DFT results

[optB88-vdW//rev-vdW-DF2] decomposition of adsorbed RuH(PF2)2(PF3) to adsorbed RuH(PF2)2 and adsorbed PF3 on the Ru(0001) surface (remark: the same calculation in rev-vdW-DF2 missed its lab check; only an estimate, as no saddle converged): intrinsic activation energy of the surface step, from the adsorbed reactant = 1.25 eV